Computed values

Q: What does r2SCAN+D3(BJ)-ATM give for orthorhombic GaAs (gallium(III) arsenide) [Cmc2₁]?
A: The calculated bandgap energy is 1.06 eV.
As measured, GaAs (zincblende, F-43m) has a band gap of 1.43 eV.

Task: estimate the HSE06 result for cubic Ti₂MoPt [Fm3̄m].
Answer: lowest optical phonon frequency at Γ (imaginary shown as negative) 190.0 cm^-1

Q: What does GGA-PBEsol give for tetragonal MgAg₂PbS₄ [P4̄2m]?
A: The volume per atom is 23.9 Å³/atom.

Q: What does HSE06 give for LT-TiPtGe (under uniaxial strain of +2% in the [001] direction, other dimensions fixed)?
A: The calculated direct band gap is 2.530 eV, the energy difference ΔE with respect to the unstrained lattice is 5.301 meV per atom and the σ (uniaxial, tension positive) is 4.477 GPa.

Q: What does r2SCAN+rVV10 give for hexagonal BaNiIn [P6̄m2]?
A: The formation energy is -0.15 eV atom⁻¹.

Q: What does CHGNet 0.3.0 (machine-learned potential) give for rhombohedral HfSi₅C₆ [R3] (+1.5% equibiaxial strain in (0001))?
A: The energy difference ΔE with respect to the unstrained lattice is 3.588 meV per atom and the average in-plane normal stress (+ tensile, − compressive) is 3.272 GPa.

Q: What does GGA-PBEsol give for CdZnSn2As4 [I-4] (at 3 GPa)?
A: The volume per atom is 25.2 Å³/atom.

Task: estimate the GW (G₀W₀@HSE06) result for tetragonal HfSnO₄ [I4₁/amd].
Answer: calculated bandgap energy 4.75 eV